First-principles data

O2* on O-precovered Rh(211), 7.5 O nm⁻², surface cell area 1.07 nm²
functional: rev-vdW-DF2
remark: an adsorbed state may be short-lived
closest O(ads)–Rh(surf) contact: 1.94 Å
oxygen–oxygen bond length in the adsorbate: 1.33 Å